DFT results

Task: estimate the HSE06 hybrid DFT result for orthorhombic NiP2Ta (space group Pnma) (r²SCAN geometry, b < a < c setting).
Answer: ballistic conductance per unit area across the (111) plane 0.307 ×10¹⁵ S/m²

Task: estimate the HSE06 hybrid DFT result for Mo_Zr in ferroelectric orthorhombic zirconia (remark: less sure for a partly filled d or f shell; a charge may not be stable; the host's gap may be too narrow).
Answer: (-2/-1) level relative to the valence band maximum 5.08 eV, (-2/-1) level's depth below the conduction band minimum 0.45 eV, (-3/-2) level relative to the valence band maximum 5.21 eV and (-3/-2) level's depth below the conduction band minimum 0.32 eV

Task: estimate the GGA-PBEsol result for the impurity-diffusion jump of one niobium atom into a neighboring silver vacancy in cubic silver (Ag) (space group Fm-3m) (hop length 2.9 Å, hop vector (0, 0.5, 0.5) in units of the lattice vectors a, b, c) (remark: not checked against measurements; not relaxed in its magnetic state).
Answer: migration barrier 0.81 eV

Task: estimate the r²SCAN-D4/SMD//B3LYP-D4 result for the aqueous cleavage of the Hf-N bond of Hf(NH2)3-NHHf(NH2)3 (a cluster model of a nitrogen-rich nitride of Hf) by HF with H3O⁺ (3 additional explicit water molecules, 1 M preassociated etchant, incoming ligand binds to the metal first) (remark: this method missed its lab check; includes the metal's uptake of water; the metal may hold too few waters; forms with a further bridge, which can be much lower, were left out).
Answer: G(reactant complex) − G(separated reactants) at 25 °C -586.8 kJ mol⁻¹, ΔG‡(TS1) vs. separated reactants (Hf–F formation, 25 °C) -562.8 kJ mol⁻¹, ΔG(separated reactants → intermediate) at 25 °C, with the bond still intact and a new ligand other than water on the metal -646.9 kJ mol⁻¹, Gibbs free energy of TS2 (Hf–N bond cleavage) relative to the separated reactants at 25 °C -608.8 kJ mol⁻¹ and ΔG_PC relative to isolated reactants (T = 25 °C) -637.2 kJ mol⁻¹

Task: estimate the PBEsol on HSE06 geometries result for B_i in monoclinic hafnium oxide (charge -2, spin 1/2, about C1 symmetry, nucleus: O with 4 Hf at 2.12 to 2.27 Å, 2.64 Å from the atom with the most spin) (remark: this charge is never the stable one).
Answer: ¹⁷O isotropic hyperfine coupling constant -33.7 MHz, anisotropic ¹⁷O hyperfine coupling constant b (A∥ = a + 2b) -8.90 MHz, e²qQ/h for ¹⁷O 0.85 MHz and N↑ − N↓ in the atom's Voronoi cell 0.070 electrons

Task: estimate the HISS result for Ga_N in gallium nitride (GaN) (net magnetization 1 μB (q = +3), 2 μB (q = +2), metastable geometry for q = +2) (remark: one charge is never the lowest (negative U)).
Answer: ΔQ (+3/+2) 10.14 amu^½ Å and maximum ionic displacement between the +3 and +2 charge states 1.13 Å

Task: estimate the PBE0-D3(BJ)//ωB97X-D3(BJ) result for the gas-phase ion-pair formation e⁻ + SiH3(dmp) → SiH2(dmp)⁺ + H⁻ + e⁻ (dmp: 3-dimethylaminopropyl) (remark: not checked against measurements).
Answer: thermochemical threshold at 0 K 7.30 eV

Task: estimate the rev-vdW-DF2 result for RhF4 adsorbed on Si-terminated MnP-type RhSi(011) (axes b < a < c) (remark: this method missed its lab check on binding energies).
Answer: free energy of adsorption with harmonic vibrational contributions at 200 °C and 10 Pa -4.47 eV, free energy of adsorption with harmonic vibrational contributions at 300 °C and 10 Pa -4.19 eV and free energy of adsorption with harmonic vibrational contributions at 400 °C and 10 Pa -3.91 eV

Task: estimate the HSE06 hybrid DFT result for an O monovacancy close to the am-Al2O3/beta-Ga2O3(-201) heterointerface (3.3 Å into the β-Ga2O3 from interface 1, total charge +1, reaction: H in the O vacancy → the vacancy + H on a nearby anion) (remark: one path at one site in one model; the products have a lower arrangement; not checked against measurements).
Answer: activation energy for the reverse reaction, E_a,r 0.43 eV and reaction energy 1.99 eV

Q: What does rev-vdW-DF2//r²SCAN+rVV10 give for the reaction HfCl4 → HfCl3* + Cl* at a full inhibitor layer of trimethoxy(propyl)silane (bound by Si(nPr)(OMe)3 → SiC6H15O3* + ½ H2; 1.9 per nm²) on bare Ru(0001) (1.57 nm² cell) (remark: not checked against measurements; from a constrained structure, not a true saddle; the inhibitors move aside, over an unknown barrier; the top may be a constrained point on the way into the layer)?
A: The saddle-point energy relative to the isolated reactants is 0.03 eV and the transition-state destabilization by the inhibitor (positive if raised), inhibited minus uninhibited surface at their respective best sites is 2.35 eV.

Task: estimate the B3LYP-D4/C-PCM with 12 explicit outer waters result for [Zn(C4H2O4)(H2O)5] (solvent: water) (octahedral, singlet, ligand bound by 1 carboxyl O; ligand, in any protonation state: maleate).
Answer: average Zn–O(carboxyl) bond length 2.059 Å, average Zn–O_w bond distance 2.150 Å, number of hydrogen bonds accepted from the solute by outer-shell water molecules 7 and hydrogen-bond number N_HB (donor: outer waters, acceptor: solute) 7

Q: What does transition-state theory on HSE06-D3(BJ)//r²SCAN+rVV10 give for the reaction [C4H10O3Si]H* + Ru(EtCp)2 → [C4H10O3Si]Ru(EtCp)* + EtCpH (Ru(EtCp)2 = bis(ethylcyclopentadienyl)ruthenium) at a full inhibitor layer of butyltrihydroxysilane (bound by Si(nBu)(OH)3 + NH2* → SiC4H11O3* + NH3; 3.4 per nm²) on amorphous Si3N4 with 4.3 NH2 and 4.3 NH per nm² (1.16 nm² cell, gas at 10 Pa) (remark: not checked against measurements; its edge-sharing tetrahedra may be unusually reactive; one patch of a glass that a learned potential made; the slab has a lower form; with estimated vibrations)?
A: The Arrhenius activation energy of the surface reaction starting from the adsorbed state at 250 °C is 3.30 eV, the log k (base 10, k in s⁻¹) for the surface reaction from the adsorbed state at 250 °C is -18.9, the decadic logarithm of the reverse reaction rate constant, k in s⁻¹, at 250 °C is 7.1, the Arrhenius desorption energy E_des of the gaseous product, T = 250 °C is 0.52 eV, the log10 k_des (k_des in s⁻¹) for the gaseous product at 250 °C is 10.8 and the log10 of the probability of reaction per gas-surface collision at 250 °C is -29.3.